| formula | symmetry | experiment | method | largest spin moment on one atom [μB] |
|---|---|---|---|---|
| Co<sub>2</sub>Ca<sub>3</sub>O<sub>6</sub> | R-3c, #167 | ordered moment = 5.3 μB (for Co, CoII site, long-period incommensurate structure, moments along c, neutron diffraction) | PBE+U | 2.970 |
| NiMnSc<sub>2</sub>O<sub>6</sub> | P2<sub>1</sub>/c, #14 | - | PBEsol | 2.784 |